Calculated properties

Task: estimate the r²SCAN result for barium tetragermanate-type BaSi4O9 (space group P321).
Answer: net spin moment 0.00 Bohr magnetons per atom

Task: estimate the r2SCAN+U result for Tl2Mn3F8 (space group C2/m) (remark: the magnetic order is undecided).
Answer: maximum on-site magnetic moment 4.25 Bohr magnetons, saturation magnetic polarisation J_s 0.76 T and E(lowest non-FM order) − E(FM) 0.0 meV per magnetic atom

Q: What does r2SCAN+rVV10 give for Zn5Se4S (space group R3m)?
A: The D_calc is 5.13 g/cc, the signed distance to the hull of all other phases (positive above) is 8 meV per atom and the cohesion energy is 3.07 eV atom⁻¹.

Task: estimate the r²SCAN result for a sulvanite copper tantalum sulfide(110) slab.
Answer: E_surf 0.65 J m⁻²

Q: What does r2SCAN+rVV10, without spin-orbit coupling, averaged at 300 K, over all directions give for rock-salt burnt lime?
A: The average hole effective mass is 1.39 m_0.

Q: What does HSE06 give for AgCdInS3 (space group Cm)?
A: The calculated bandgap energy is 1.26 eV.

Task: estimate the the Wannier-Mott model (on r2SCAN's masses and permittivity) result for delafossite silver indium oxide (remark: by the Wannier-Mott model).
Answer: calculated binding energy of the exciton associated with the optical gap 0.14 eV

Task: estimate the r²SCAN result for an α-NbPt3(010) slab (remark: on (010), with the saddle 0.53 eV below the gas).
Answer: r²SCAN barrier height E_b for dissociative chemisorption of gaseous H2O 0.00 eV